{"formula": "cubic IrZn3", "sg": "Pm-3m", "xc": "r2SCAN", "calculated band gap [eV]": 0.0}
{"formula": "monoclinic Bi2InO4F", "sg": "C2/m", "xc": "HSE06", "calculated band gap [eV]": 3.4}
{"formula": "orthorhombic K2CuAsSe4", "sg": "Fddd", "xc": "HSE06", "calculated band gap [eV]": 1.4}
{"formula": "triclinic CrHf7O16", "sg": "P1", "xc": "r2SCAN0", "calculated band gap [eV]": 3.9}
{"formula": "orthorhombic Lu3B5O12", "sg": "Pmna", "xc": "HSE06", "calculated band gap [eV]": 7.2}
{"formula": "monoclinic Mg2Cd2Te3Se", "sg": "C2", "xc": "G0W0 with spin-orbit coupling", "calculated band gap [eV]": 2.6}
{"formula": "hexagonal Mg2Ti3O8", "sg": "P6_3mc", "xc": "r2SCAN", "calculated band gap [eV]": 3.2}
{"formula": "tetragonal Hg4Cd6SnSe12", "sg": "P-42m", "xc": "HSE06", "calculated band gap [eV]": 1.1}